MnO(SO₄) (space group No. 15) was studied in r2SCAN+U+rVV10, where its magnetic moment equals 0.00 μB per atom.